First-principles data

crystal & symmetry & system & functional & result \\
\hline
In2GaAs2Sb & Cm & -0.8% biaxial strain in the (100) plane & DFT-r2SCAN & energy relative to the unstrained cell 1.312 meV/atom; mean in-plane stress, positive in tension -0.911 GPa \\
WMoSe2Te2 & P-6m2 & -0.75% biaxial strain in the (0001) plane & PBE+D3(BJ) & energy relative to the unstrained cell 1.587 meV/atom; mean in-plane stress, positive in tension -1.490 GPa \\
In₂Ga₂Se₃Te & Cm & +3% biaxial strain parallel to (100), zero out-of-plane strain & PET-OMAD-S+D3(BJ) (machine-learned potential) & energy relative to the unstrained cell 14.26 meV/atom; mean in-plane stress, positive in tension 2.721 GPa \\
Li₇SbO₆ & R3 & shear strain of +1.2% between the [1-100] and [11-20] directions & RPBE & energy relative to the unstrained cell 0.214 meV/atom; shear stress 0.547 GPa \\
LiInO2 & R-3m & +1.5% uniaxial strain along [0001], other dimensions held & LAK & energy relative to the unstrained cell 0.796 meV/atom; uniaxial stress, positive in tension 1.916 GPa \\
Fe₃NiB₄ & Cm & ε = +1% along [100], all other strain components zero & MACE-MPA-0 (machine-learned potential) & energy relative to the unstrained cell 0.756 meV/atom; uniaxial stress, positive in tension 3.077 GPa \\
Mo₄FeCoB₄ & P4/m & under biaxial strain of +1% in the (110) plane & MACE-MPA-0 (machine-learned potential) & energy relative to the unstrained cell 3.562 meV/atom; mean in-plane stress, positive in tension 5.432 GPa \\
Si2GeO6 & C222 & -0.8% uniaxial strain along [100] & PET-OMat-S+D3(BJ) (machine-learned potential) & energy relative to the unstrained cell 0.314 meV/atom; uniaxial stress, positive in tension -0.888 GPa \\
rutile germania & P4₂/mnm & under uniaxial strain of -3.6% in the [001] direction & DFT-PBEsol & energy relative to the unstrained cell 17.67 meV/atom; uniaxial stress, positive in tension -16.92 GPa \\
MoSeTe & P-3m1 & +3% biaxial strain in the (0001) plane & PBE+D3(BJ) & energy relative to the unstrained cell 21.02 meV/atom; mean in-plane stress, positive in tension 4.990 GPa \\
CoNi₂Cu & R3m & under uniaxial strain of -1.2% in the [11-20] direction & PET-OMat-S (machine-learned potential) & energy relative to the unstrained cell 1.280 meV/atom; uniaxial stress, positive in tension -3.100 GPa \\
TaCo₃ & R-3m & under uniaxial strain of +1.5% in the [0001] direction & MACE-MPA-0 (machine-learned potential) & energy relative to the unstrained cell 2.655 meV/atom; uniaxial stress, positive in tension 4.616 GPa \\